First-principles data

crystal & system & theory & remark & result \\
\hline
pristine Al(111) after an uptake of 10.9 F atoms nm⁻² & recoil ejection of F from the surface, kick along the outward normal to the F atom, which has 1 F-Al bond to the surface and is outermost, 0.83 nm² cell at 0 K & r2SCAN molecular dynamics & not checked against measurements & estimated final outward KE of ejected F following a recoil of 8.906 eV 1.00 eV; estimated final outward KE of ejected F following a recoil of 10.15 eV 2.28 eV \\
pristine Mo(110) after an uptake of 1.2 F atoms nm⁻² & recoil ejection of F from the surface, kick along the outward normal to the F atom, which has 3 F-Mo bonds to the surface and is outermost, 0.84 nm² cell at 0 K & r2SCAN molecular dynamics & not checked against measurements; the fragment may still share charge with the slab where its flight was stopped & estimated final outward KE of ejected F following a recoil of 5.442 eV 0.14 eV \\
initially clean m-HfO$_{2}$($\bar{1}$11) carrying 1.5 added HF per nm² & recoil ejection of F from the surface, kick along the outward normal to the F atom, which has 1 F-Hf bond to the surface and lies 0.07 Å below the highest atom, 1.31 nm² cell at 0 K & r2SCAN molecular dynamics & not checked against measurements & estimated final outward KE of ejected F following a recoil of 8.455 eV 0.61 eV; estimated final outward KE of ejected F following a recoil of 10.46 eV 2.55 eV \\